{"formula": "(112̄0) ordered Cd₀.₅Zn₀.₅S surface", "sg": "R3m", "case": "6.0 Å thick film", "xc": "WC", "EA [eV]": 3.59}
{"formula": "(1 0 0) Al1 Ge1 Na1 surface", "sg": "P4/nmm", "case": "4.2 Å thick film", "xc": "DFT-PBEsol", "remark": "doubtful: it includes the strain energy of another functional's geometry", "surface formation energy [J/m^2]": 0.63}